Computed values

GaMnZr2Hf3Sb2 (space group Amm2) / r²SCAN / Poisson's ratio (Voigt–Reuss–Hill average) 0.297 / polycrystalline longitudinal elastic wave velocity vl 4.309 km/s / vt (polycrystal) 2.316 km/s / Debye temperature (elastic) 277.5 K
Ga5Mg6N (space group R-3c), Al substitutional on Ga (10-fold site), on 1 of 10 sublattice sites / PET-OMat-S (machine-learned potential) / energy of substitution 0.3 eV
Sn3Au2 (space group R-3c), (11-20) slab, 10.9 Å slab / PET-OMat-S (machine-learned potential) / E_surf 0.5 J/m^2
BiSeO3Cl (space group P212121) / r²SCAN / calculated maximum bandgap in the neighbourhood of the Fermi energy 3.971 eV / calculated electronic gap between occupied and empty levels 3.971 eV
TiCr2Ag2Se6 (space group P-31m) / PET-OMat-S (machine-learned potential) / volume per atom 21 Å^3/atom
CuIr2La2 (space group Immm) / optB88-vdW / density of states within about 0.2 eV of the Fermi energy 0.619 states/eV per atom
TlSc3B (space group R-3m), Se substitutional on B, on 1 of 7 sublattice sites / r²SCAN / a 6.667 Å / c 8.164 Å / average nearest-neighbor distance at the 6-coordinate dopant site 2.545 Å / change in average atomic volume 2.596 %
ordered Hg0.5Zn0.5Te (space group Pna21) / r²SCAN+rVV10 / volume per atom 31 Å^3/atom
ordered Mg0.5Cd0.5S0.75Se0.25 (space group P3m1), In substitutional on Cd (next to 1 S and 3 Se), on 1 of 8 sublattice sites / r²SCAN+D3(BJ) (remark: doubtful: the moment doesn't fit the electron count, so bands are partly filled on this k-mesh) / net μ_spin per cell 0.778 μ_B / maximum spin magnetic moment on a single atom 0.192 μ_B
ordered In0.5Ga0.5As0.625Sb0.375 (space group Amm2), Pb substitutional on In (next to 3 As and 1 Sb), Pb doping level: 25% / HSE / calculated electronic gap between occupied and empty levels 0.000 eV
Ba2Au4In3Sb (space group P-4m2), neutral Au vacancy (site 1 of 3), 30-atom cell / rMS-RPBEl / density of states within about 0.4 eV of the Fermi energy 0.489 states/eV per atom
Ga5HfMg2 (space group P-1) / r²SCAN / a 4.008 Å / unit cell dimension b 4.008 Å / c 9.067 Å
ordered Ge0.6Si0.4 (space group I-4m2), Bi substitutional on Si (site 1 of 2), on 1 of 20 sublattice sites / DFT-LDA (remark: doubtful: it includes the strain energy of another functional's geometry) / energy of substitution 1.3 eV
Al3AgTi2 (space group P3m1) / r²SCAN / a 2.923 Å / c 13.52 Å / calculated density 4.723 g/cm3 / mean nearest-neighbour distance 2.797 Å / minimum nearest-neighbour distance 2.778 Å
La2BaSe3 (space group P-3m1), (10-10) slab, 7.5 Å slab / HSE12 / density of states within about 0.2 eV of the Fermi energy 0.583 states/eV per atom
HfSe2, Te substitutional on Se in a sheet, on 1 of 32 sublattice sites / HSE / calculated maximum bandgap in the neighbourhood of the Fermi energy 1.315 eV / calculated electronic gap between occupied and empty levels 1.315 eV
Al4Pt2RhRu (space group P4mm), Mn substitutional on Ru, on 1 of 4 sublattice sites / HSEsol / density of states within about 0.4 eV of the Fermi energy 0.236 states/eV per atom / spin polarisation near the Fermi level 0.15 % / net μ_spin per cell 3.245 μ_B / maximum spin magnetic moment on a single atom 3.888 μ_B
Pt2YCa (space group Fm-3m), (110) slab, 4.9 Å slab / HSE (remark: doubtful: it includes the strain energy of another functional's geometry) / E_surf 0.8 J/m^2
CoNi, (001) film, about 8 Å thick ({10-11} on the underlying hexagonal axes), with Ir for the outermost Co / GGA-PBEsol / density of states within about 0.2 eV of the Fermi energy 1.213 states/eV per atom / spin polarisation near the Fermi level -47.02 % / maximum spin magnetic moment on a single atom 1.745 μ_B
chalcopyrite SnZnP2 (space group I-42d), Ru substitutional on Zn, on 1 of 8 sublattice sites / HSE / calculated maximum bandgap in the neighbourhood of the Fermi energy 0.633 eV / calculated electronic gap between occupied and empty levels 0.000 eV; vs lab value: undoped SnZnP2 (chalcopyrite, I-42d): band gap 1.66 eV (at Γ)
Ga5InSb6 (space group P1), neutral Ga on the Sb site (site 3 of 6), 24-atom host supercell / GGA-PBEsol / average displacement of first-nearest-neighbor atoms away from the defect site -0.156 Å / maximum host-atom displacement 0.227 Å
CoFe4Zr5 (space group P4/mmm) / r²SCAN+rVV10 (remark: doubtful: it includes the strain energy of another functional's geometry) / E_form -0.1 eV per atom
ordered In0.875Al0.125As (space group I-4m2) / r²SCAN / a 8.566 Å / c 12.09 Å
ScLa4Mg3, (110)-oriented film, with a thickness of about 11 Å / rVV10 / density of states within about 0.2 eV of the Fermi energy 1.371 states/eV per atom
zinc-blende AlSb, Re substitutional on Al, on 1 of 16 sublattice sites / r²SCAN0 / calculated maximum bandgap in the neighbourhood of the Fermi energy 2.072 eV / calculated electronic gap between occupied and empty levels 2.072 eV; vs lab value: undoped AlSb (F-43m): band gap 1.6 eV (300 K)
SnS (space group Cmc21), 2D form, 1 layer thick / r²SCAN / EA 3.0 eV; vs lab value: SnS (Pnma): electron affinity 3.65 eV (single crystal, 300 K, XPS and IPES)
ordered Zr0.5Ti0.5TaN2 (space group Pmm2), Mo substitutional on Ti, on 1 of 4 sublattice sites / r²SCAN+SOC / energy of substitution 2.8 eV
AlMnTlF6 (space group P312), neutral Al self-interstitial, 27-atom supercell, referenced to the pure elements / GGA-PBEsol (remark: doubtful: the cell isn't fully relaxed) / defect formation enthalpy ΔHf 2.3 eV
Nb2Sn3 (space group Cmce), (001) surface, 14.2 Å film / GGA-PBEsol / E_surf 1.6 J/m^2
Co3Rh (space group R-3m), Ni substitutional on Co (site 4 of 4), Ni doping level: 4.17% / GGA-PBEsol / density of states within about 0.4 eV of the Fermi energy 1.287 states/eV per atom / spin polarisation near the Fermi level -36.41 % / net μ_spin per cell 42.92 μ_B / maximum spin magnetic moment on a single atom 1.779 μ_B
Ti4La3O12 (space group Amm2), neutral La vacancy (site 3 of 3), 38-atom supercell, referenced to the pure elements / WC (remark: doubtful: it includes the strain energy of another functional's geometry) / defect formation enthalpy ΔHf 6.6 eV
ScNa2O6I (space group R-3), (11-20) slab, 5.5 Å slab / GGA-PBEsol / EA 4.3 eV